Compound  Space group  Case  Method  Result
CuZrTi  I4mm, #107  -  DFT-LDA  (ρλ)_ab 14.38 10⁻¹⁶ Ω m²; c-axis resistivity–mean free path product 18.80 10⁻¹⁶ Ω m²
L12 Pd3Ti  -  +2% biaxial strain parallel to (001), zero out-of-plane strain  MEAM (force field)  energy relative to the unstrained structure 13.20 meV per atom; average in-plane stress (σ_xx + σ_yy)/2 (tensile > 0) 6.715 GPa